Computed values

## wurtzite Al₀.₆₇Sc₀.₃₃N(0001) film sandwiched between two W(110) electrodes under short-circuit boundary conditions, 10 cation planes thick, ordered alloy with zigzag chains of the rarer cation, bcc W strained to fit the film, abrupt single-domain model
LDA on r²SCAN+rVV10 geometries results
remark: the same calculation in HSE06 missed its lab check
electron SBH at the interface on the tail side of the polarization vector: 0.71 eV
electron injection barrier at the electrode to which the polarization points: 1.17 eV
hole barrier Φh at the interface with negative bound polarization charge: 2.09 eV
depth of the valence-band maximum below the electrode Fermi level (P toward the interface): 1.63 eV

## a shorted capacitor of polar (Pca21) Hf0.5Zr0.5O2 (001) between Ti-ended TiN(111) electrodes, 8 cation planes thick, ordered alloy, rock-salt TiN strained to fit the film, abrupt single-domain model, polarization counted from cubic fluorite, with Ta in place of the metal of the electrode's first plane at its top interface, polarized toward the top interface
r²SCAN+rVV10 results
remark: the same calculation in HSE06 missed its lab check
electron SBH at the interface on the tail side of the polarization vector: 0.95 eV
electron injection barrier at the electrode to which the polarization points: 1.33 eV
hole barrier Φh at the interface with negative bound polarization charge: 3.66 eV
depth of the valence-band maximum below the electrode Fermi level (P toward the interface): 3.29 eV

## metal-ferroelectric-metal stack of (001)-oriented P4mm PbZr₀.₅Ti₀.₅O₃ and Pd(001) electrodes at zero bias, 16 cation planes thick, ending in (Zr,Ti)O2 below and PbO above, ordered alloy, fcc Pd strained to fit the film, single domain, polarized away from the top interface
TASK on r²SCAN+rVV10 geometries results
remark: the same calculation in HSE06 missed its lab check; an interface reacted
electron SBH at the interface on the tail side of the polarization vector: 2.03 eV
electron injection barrier at the electrode to which the polarization points: 0.70 eV
hole barrier Φh at the interface with negative bound polarization charge: 1.38 eV
depth of the valence-band maximum below the electrode Fermi level (P toward the interface): 2.72 eV

## a shorted capacitor of polar (Pca21) Hf0.5Zr0.5O2 (111) between Rh(111) electrodes, 10 cation planes thick, ordered alloy, fcc Rh strained to fit the film, abrupt single-domain model, polarization counted from cubic fluorite
r²SCAN+rVV10 results
remark: the same calculation in HSE06 missed its lab check
electron SBH at the interface on the tail side of the polarization vector: 2.07 eV
electron injection barrier at the electrode to which the polarization points: 2.18 eV
hole barrier Φh at the interface with negative bound polarization charge: 2.52 eV
depth of the valence-band maximum below the electrode Fermi level (P toward the interface): 2.41 eV

## short-circuited VN(001)/PbZr₀.₅Ti₀.₅O₃(001)/VN(001) heterostructure with PbZr₀.₅Ti₀.₅O₃ in the tetragonal P4mm phase, 17 cation planes thick, ending in PbO, ordered alloy, rock-salt VN strained to fit the film, abrupt single-domain model
PBEsol with a finer k-mesh on r²SCAN+rVV10 geometries results
remark: the same calculation in HSE06 missed its lab check; carriers spilled into the film in r2SCAN+rVV10, so barriers and fields reflect a pinned band edge, not the interface
electron SBH at the interface on the tail side of the polarization vector: -0.06 eV
electron injection barrier at the electrode to which the polarization points: 0.46 eV
hole barrier Φh at the interface with negative bound polarization charge: 2.45 eV
depth of the valence-band maximum below the electrode Fermi level (P toward the interface): 1.93 eV

## ferroelectric Pca2_1 ZrO₂(111) film sandwiched between Ru(0001) electrodes under short-circuit conditions, 6 cation planes thick, hcp Ru strained to fit the film, abrupt single-domain model, polarization counted from cubic fluorite, with 1/2 F added for each outermost cation at its top interface, polarized away from the top interface
TASK on r²SCAN+rVV10 geometries results
remark: the same calculation in HSE06 missed its lab check
electron SBH at the interface on the tail side of the polarization vector: 1.97 eV
electron injection barrier at the electrode to which the polarization points: 2.25 eV
hole barrier Φh at the interface with negative bound polarization charge: 3.16 eV
depth of the valence-band maximum below the electrode Fermi level (P toward the interface): 2.88 eV

## a shorted capacitor of tetragonal (P4mm) PbZr0.5Ti0.5O3 (001) between Ni-ended NiAl(001) electrodes, 16 cation planes thick, ending in (Zr,Ti)O2 below and PbO above, ordered alloy, CsCl-type NiAl strained to fit the film, abrupt single-domain model, polarized toward the top interface
PBEsol with a finer k-mesh on r²SCAN+rVV10 geometries results
remark: the same calculation in HSE06 missed its lab check
electron SBH at the interface on the tail side of the polarization vector: 1.20 eV
electron injection barrier at the electrode to which the polarization points: 0.54 eV
hole barrier Φh at the interface with negative bound polarization charge: 1.20 eV
depth of the valence-band maximum below the electrode Fermi level (P toward the interface): 1.86 eV

## a shorted capacitor of tetragonal (P4mm) PbTiO3 (001) between Pt(001) electrodes, 17 cation planes thick, ending in PbO, fcc Pt strained to fit the film, abrupt single-domain model, with Ba in place of all the outermost cations at its top interface, polarized toward the top interface
LDA on r²SCAN+rVV10 geometries results
remark: the same calculation in HSE06 missed its lab check; carriers spilled into the film in r2SCAN+rVV10, so barriers and fields reflect a pinned band edge, not the interface
electron SBH at the interface on the tail side of the polarization vector: 0.94 eV
electron injection barrier at the electrode to which the polarization points: -0.20 eV
hole barrier Φh at the interface with negative bound polarization charge: 0.65 eV
depth of the valence-band maximum below the electrode Fermi level (P toward the interface): 1.78 eV

## ferroelectric Pca2_1 HfO₂(001) film sandwiched between Mo(110) electrodes under short-circuit conditions, 8 cation planes thick, bcc Mo strained to fit the film, abrupt single-domain model, polarization counted from cubic fluorite, with 1/2 O added for each outermost cation at its top interface, polarized away from the top interface
HSE06 band edges on the r²SCAN+rVV10 line-up results
remark: this method missed its lab check
electron SBH at the interface on the tail side of the polarization vector: 2.19 eV
electron injection barrier at the electrode to which the polarization points: 2.81 eV
hole barrier Φh at the interface with negative bound polarization charge: 3.98 eV
depth of the valence-band maximum below the electrode Fermi level (P toward the interface): 3.35 eV

## short-circuited Pd(111)/HfO₂(111)/Pd(111) capacitor with the film in the ferroelectric Pca2_1 phase, 6 cation planes thick, fcc Pd strained to fit the film, abrupt single-domain model, polarization counted from cubic fluorite
r²SCAN+rVV10 results
remark: the same calculation in HSE06 missed its lab check
electron SBH at the interface on the tail side of the polarization vector: 2.65 eV
electron injection barrier at the electrode to which the polarization points: 2.48 eV
hole barrier Φh at the interface with negative bound polarization charge: 2.29 eV
depth of the valence-band maximum below the electrode Fermi level (P toward the interface): 2.46 eV

## wurtzite Al₀.₆₇Sc₀.₃₃N(0001) film sandwiched between two Mo(110) electrodes under short-circuit boundary conditions, 8 cation planes thick, ordered alloy with zigzag chains of the rarer cation, bcc Mo strained to fit the film, abrupt single-domain model, with Al in place of the metal of the electrode's first plane at its top interface, polarized toward the top interface
r²SCAN+rVV10 results
remark: the same calculation in HSE06 missed its lab check; an electrode reconstructed
electron SBH at the interface on the tail side of the polarization vector: 1.05 eV
electron injection barrier at the electrode to which the polarization points: 1.38 eV
hole barrier Φh at the interface with negative bound polarization charge: 2.30 eV
depth of the valence-band maximum below the electrode Fermi level (P toward the interface): 1.97 eV

## ferroelectric Pca2_1 ZrO₂(001) film sandwiched between Mo(110) electrodes under short-circuit conditions, 8 cation planes thick, bcc Mo strained to fit the film, abrupt single-domain model, polarization counted from cubic fluorite, with 1 O removed for each outermost cation at its top interface, polarized toward the top interface
RPBE on r²SCAN+rVV10 geometries results
remark: the same calculation in HSE06 missed its lab check
electron SBH at the interface on the tail side of the polarization vector: 1.13 eV
electron injection barrier at the electrode to which the polarization points: 0.37 eV
hole barrier Φh at the interface with negative bound polarization charge: 2.82 eV
depth of the valence-band maximum below the electrode Fermi level (P toward the interface): 3.58 eV

## (001)-oriented polar orthorhombic ZrO₂ (space group Pca2_1) between short-circuited boron-terminated ZrB₂(0001) electrodes, 8 cation planes thick, AlB2-type ZrB2 strained to fit the film, abrupt single-domain model, polarization counted from cubic fluorite
TASK on r²SCAN+rVV10 geometries results
remark: the same calculation in HSE06 missed its lab check
electron injection barrier at the electrode to which the polarization points: 2.46 eV

## a shorted capacitor of polar (Pca21) Hf0.5Zr0.5O2 (001) between W(110) electrodes, 8 cation planes thick, ordered alloy, bcc W strained to fit the film, abrupt single-domain model, polarization counted from cubic fluorite, with Pt in place of the metal of the electrode's first plane at its top interface, polarized away from the top interface
HSE06 band edges on the r²SCAN+rVV10 line-up results
remark: this method missed its lab check; an electrode reconstructed
electron SBH at the interface on the tail side of the polarization vector: 2.69 eV
electron injection barrier at the electrode to which the polarization points: 2.49 eV
hole barrier Φh at the interface with negative bound polarization charge: 3.06 eV
depth of the valence-band maximum below the electrode Fermi level (P toward the interface): 3.26 eV

## (001)-oriented polar orthorhombic Hf₀.₅Zr₀.₅O₂ (space group Pca2_1) between short-circuited zirconium-terminated ZrB₂(0001) electrodes, 8 cation planes thick, ordered alloy, AlB2-type ZrB2 strained to fit the film, abrupt single-domain model, polarization counted from cubic fluorite
RPBE on r²SCAN+rVV10 geometries results
remark: the same calculation in HSE06 missed its lab check; the film became distorted at an interface
electron SBH at the interface on the tail side of the polarization vector: 0.91 eV
electron injection barrier at the electrode to which the polarization points: 0.25 eV

## short-circuited VN(001)/PbTiO₃(001)/VN(001) heterostructure with PbTiO₃ in the tetragonal P4mm phase, 16 cation planes thick, ending in TiO2 below and PbO above, rock-salt VN strained to fit the film, abrupt single-domain model, polarized away from the top interface
PBEsol on r²SCAN+rVV10 geometries results
remark: the same calculation in HSE06 missed its lab check; the electrode is strained by up to 5.3%; sensitive to the k-mesh; carriers spilled into the film in r2SCAN+rVV10, so barriers and fields reflect a pinned band edge, not the interface
electron SBH at the interface on the tail side of the polarization vector: -0.18 eV
electron injection barrier at the electrode to which the polarization points: -0.26 eV
hole barrier Φh at the interface with negative bound polarization charge: 1.84 eV
depth of the valence-band maximum below the electrode Fermi level (P toward the interface): 1.93 eV

## a shorted capacitor of polar (Pca21) ZrO2 (111) between V(111) electrodes, 6 cation planes thick, bcc V strained to fit the film, abrupt single-domain model, polarization counted from cubic fluorite
r²SCAN+rVV10 results
remark: the same calculation in HSE06 missed its lab check; an electrode reconstructed
electron SBH at the interface on the tail side of the polarization vector: 0.86 eV
electron injection barrier at the electrode to which the polarization points: 1.02 eV
hole barrier Φh at the interface with negative bound polarization charge: 3.51 eV
depth of the valence-band maximum below the electrode Fermi level (P toward the interface): 3.35 eV

## (001)-oriented polar orthorhombic Hf₀.₅Zr₀.₅O₂ (space group Pca2_1) between short-circuited tantalum-terminated TaN(111) electrodes, 8 cation planes thick, ordered alloy, rock-salt TaN strained to fit the film, abrupt single-domain model, polarization counted from cubic fluorite, with 1/2 O removed and 1/2 N added for each outermost cation at its top interface, polarized toward the top interface
RPBE on r²SCAN+rVV10 geometries results
remark: the same calculation in HSE06 missed its lab check; an electrode reconstructed; a band edge is near the Fermi level in r2SCAN+rVV10, so carriers may spill into the film; electrons in the film probably pin an interface's barrier
electron SBH at the interface on the tail side of the polarization vector: 0.81 eV
electron injection barrier at the electrode to which the polarization points: 0.16 eV
hole barrier Φh at the interface with negative bound polarization charge: 3.33 eV
depth of the valence-band maximum below the electrode Fermi level (P toward the interface): 3.98 eV

## ferroelectric Pca2_1 HfO₂(001) film sandwiched between W(110) electrodes under short-circuit conditions, 8 cation planes thick, bcc W strained to fit the film, abrupt single-domain model, polarization counted from cubic fluorite, with 1/2 N added for each outermost cation at its top interface, polarized toward the top interface
PBEsol on r²SCAN+rVV10 geometries results
remark: the same calculation in HSE06 missed its lab check
electron SBH at the interface on the tail side of the polarization vector: 1.53 eV
electron injection barrier at the electrode to which the polarization points: 1.72 eV
hole barrier Φh at the interface with negative bound polarization charge: 2.87 eV
depth of the valence-band maximum below the electrode Fermi level (P toward the interface): 2.68 eV

## metal-ferroelectric-metal stack of (001)-oriented P4mm PbZr₀.₅Ti₀.₅O₃ and V(001) electrodes at zero bias, 16 cation planes thick, ending in (Zr,Ti)O2 below and PbO above, ordered alloy, bcc V strained to fit the film, single domain, polarized away from the top interface
LDA on r²SCAN+rVV10 geometries results
remark: the same calculation in HSE06 missed its lab check; the electrode is strained by up to 5.3%; an interface reacted; carriers spilled into the film in r2SCAN+rVV10, so barriers and fields reflect a pinned band edge, not the interface
electron SBH at the interface on the tail side of the polarization vector: 0.96 eV
electron injection barrier at the electrode to which the polarization points: -0.33 eV
hole barrier Φh at the interface with negative bound polarization charge: 1.41 eV
depth of the valence-band maximum below the electrode Fermi level (P toward the interface): 2.70 eV

## wurtzite-phase Al₀.₈₆Sc₀.₁₄N (0001) layer between two grounded Co (0001) contacts, 8 cation planes thick, ordered alloy with zigzag chains of the rarer cation, hcp Co strained to fit the film, abrupt single-domain model
LDA on r²SCAN+rVV10 geometries results
remark: the same calculation in HSE06 missed its lab check; an electrode reconstructed
electron SBH at the interface on the tail side of the polarization vector: 1.55 eV
electron injection barrier at the electrode to which the polarization points: 1.74 eV
hole barrier Φh at the interface with negative bound polarization charge: 1.79 eV
depth of the valence-band maximum below the electrode Fermi level (P toward the interface): 1.60 eV

## a shorted capacitor of wurtzite Ga0.67Sc0.33N (0001) between Ti-ended TiC(111) electrodes, 8 cation planes thick, ordered alloy with zigzag chains of the rarer cation, rock-salt TiC strained to fit the film, single domain
RPBE on r²SCAN+rVV10 geometries results
remark: the same calculation in HSE06 missed its lab check; the electrode is strained by up to 6.3%; an interface reacted; rough, as the potential in the film isn't linear
electron SBH at the interface on the tail side of the polarization vector: 1.07 eV
electron injection barrier at the electrode to which the polarization points: 0.60 eV
hole barrier Φh at the interface with negative bound polarization charge: 2.07 eV
depth of the valence-band maximum below the electrode Fermi level (P toward the interface): 2.54 eV

## a shorted capacitor of wurtzite Ga0.67Sc0.33N (0001) between Ir-ended IrAl(001) electrodes, 8 cation planes thick, ordered alloy with zigzag chains of the rarer cation, CsCl-type IrAl strained to fit the film, abrupt single-domain model
r²SCAN+rVV10 results
remark: the same calculation in HSE06 missed its lab check
electron SBH at the interface on the tail side of the polarization vector: 2.10 eV
electron injection barrier at the electrode to which the polarization points: 1.91 eV
hole barrier Φh at the interface with negative bound polarization charge: 1.38 eV
depth of the valence-band maximum below the electrode Fermi level (P toward the interface): 1.57 eV

## metal-ferroelectric-metal stack of (001)-oriented P4mm PbZr₀.₅Ti₀.₅O₃ and Cr(001) electrodes at zero bias, 17 cation planes thick, ending in (Zr,Ti)O2, ordered alloy, bcc Cr strained to fit the film, abrupt single-domain model
PBEsol with a finer k-mesh on r²SCAN+rVV10 geometries results
remark: the same calculation in HSE06 missed its lab check; carriers spilled into the film in r2SCAN+rVV10, so barriers and fields reflect a pinned band edge, not the interface
electron SBH at the interface on the tail side of the polarization vector: 0.49 eV
electron injection barrier at the electrode to which the polarization points: -0.03 eV
hole barrier Φh at the interface with negative bound polarization charge: 1.92 eV
depth of the valence-band maximum below the electrode Fermi level (P toward the interface): 2.44 eV

## shorted capacitor of polar (Pca21) Hf0.5Zr0.5O2 (001) on Ti-ended TiN(111) and under Ta(110), 8 cation planes thick, ordered alloy, rock-salt TiN and bcc Ta strained to fit the film, abrupt single-domain model, polarization counted from cubic fluorite, polarized away from the top interface
PBEsol on r²SCAN+rVV10 geometries results
remark: the same calculation in HSE06 missed its lab check; the film became distorted at an interface
electron SBH at the interface on the tail side of the polarization vector: 0.86 eV
electron injection barrier at the electrode to which the polarization points: 0.32 eV
hole barrier Φh at the interface with negative bound polarization charge: 3.15 eV
depth of the valence-band maximum below the electrode Fermi level (P toward the interface): 3.69 eV

## metal-ferroelectric-metal stack of (001)-oriented P4mm KNbO₃ and Fe(001) electrodes at zero bias, 17 cation planes thick, ending in NbO2, bcc Fe strained to fit the film, abrupt single-domain model
PBEsol with a finer k-mesh on r²SCAN+rVV10 geometries results
remark: the same calculation in HSE06 missed its lab check; sensitive to the k-mesh; carriers spilled into the film in r2SCAN+rVV10, so barriers and fields reflect a pinned band edge, not the interface
electron SBH at the interface on the tail side of the polarization vector: 0.22 eV
electron injection barrier at the electrode to which the polarization points: -0.28 eV
hole barrier Φh at the interface with negative bound polarization charge: 1.32 eV
depth of the valence-band maximum below the electrode Fermi level (P toward the interface): 1.82 eV

## metal-ferroelectric-metal stack of (001)-oriented P4mm PbZr₀.₅Ti₀.₅O₃ and Cu(001) electrodes at zero bias, 16 cation planes thick, ending in (Zr,Ti)O2 below and PbO above, ordered alloy, fcc Cu strained to fit the film, single domain, polarized away from the top interface
r²SCAN+rVV10 results
remark: the same calculation in HSE06 missed its lab check; an interface reacted
electron SBH at the interface on the tail side of the polarization vector: 0.96 eV
electron injection barrier at the electrode to which the polarization points: 0.36 eV
hole barrier Φh at the interface with negative bound polarization charge: 1.85 eV
depth of the valence-band maximum below the electrode Fermi level (P toward the interface): 2.45 eV

## a shorted capacitor of wurtzite AlN (0001) between Pt(111) electrodes, 8 cation planes thick, fcc Pt strained to fit the film, abrupt single-domain model, with 2/3 N added for each outermost cation at its top interface, polarized toward the top interface
PBEsol on r²SCAN+rVV10 geometries results
remark: the same calculation in HSE06 missed its lab check; an electrode reconstructed
electron SBH at the interface on the tail side of the polarization vector: 3.00 eV
electron injection barrier at the electrode to which the polarization points: 2.79 eV
hole barrier Φh at the interface with negative bound polarization charge: 1.22 eV
depth of the valence-band maximum below the electrode Fermi level (P toward the interface): 1.42 eV

## shorted capacitor of polar (Pca21) Hf0.5Zr0.5O2 (001) on Ti-ended TiN(111) and under Nb-ended NbN(111), 8 cation planes thick, ordered alloy, rock-salt TiN and rock-salt NbN strained to fit the film, abrupt single-domain model, polarization counted from cubic fluorite, polarized away from the top interface
LDA on r²SCAN+rVV10 geometries results
remark: the same calculation in HSE06 missed its lab check; an electrode reconstructed; the film became distorted at an interface
electron SBH at the interface on the tail side of the polarization vector: 0.80 eV
electron injection barrier at the electrode to which the polarization points: 0.30 eV
hole barrier Φh at the interface with negative bound polarization charge: 3.16 eV
depth of the valence-band maximum below the electrode Fermi level (P toward the interface): 3.66 eV

## a shorted capacitor of wurtzite Al0.67Sc0.33N (0001) between Ti-ended TiN(111) electrodes, 8 cation planes thick, ordered alloy with zigzag chains of the rarer cation, rock-salt TiN strained to fit the film, abrupt single-domain model, with 1 N removed and 1 O added for each outermost cation at its top interface, polarized away from the top interface
PBEsol with a finer k-mesh on r²SCAN+rVV10 geometries results
remark: the same calculation in HSE06 missed its lab check; the electrode is strained by up to 5.6%
electron SBH at the interface on the tail side of the polarization vector: 0.84 eV
electron injection barrier at the electrode to which the polarization points: 1.50 eV
hole barrier Φh at the interface with negative bound polarization charge: 2.08 eV
depth of the valence-band maximum below the electrode Fermi level (P toward the interface): 1.42 eV

## metal-ferroelectric-metal stack of (001)-oriented P4mm PbTiO₃ and Rh(001) electrodes at zero bias, 16 cation planes thick, ending in TiO2 below and PbO above, fcc Rh strained to fit the film, abrupt single-domain model, polarized away from the top interface
PBEsol with a finer k-mesh on r²SCAN+rVV10 geometries results
remark: the same calculation in HSE06 missed its lab check; carriers spilled into the film in r2SCAN+rVV10, so barriers and fields reflect a pinned band edge, not the interface
electron SBH at the interface on the tail side of the polarization vector: 0.77 eV
electron injection barrier at the electrode to which the polarization points: -0.31 eV
hole barrier Φh at the interface with negative bound polarization charge: 0.86 eV
depth of the valence-band maximum below the electrode Fermi level (P toward the interface): 1.94 eV

## ferroelectric Pca2_1 HfO₂(111) film sandwiched between Ru(0001) electrodes under short-circuit conditions, 6 cation planes thick, hcp Ru strained to fit the film, abrupt single-domain model, polarization counted from cubic fluorite, with 1/2 O removed and 1/2 N added for each outermost cation at its top interface, polarized toward the top interface
LDA on r²SCAN+rVV10 geometries results
remark: the same calculation in HSE06 missed its lab check
electron SBH at the interface on the tail side of the polarization vector: 1.68 eV
electron injection barrier at the electrode to which the polarization points: 1.58 eV
hole barrier Φh at the interface with negative bound polarization charge: 2.59 eV
depth of the valence-band maximum below the electrode Fermi level (P toward the interface): 2.69 eV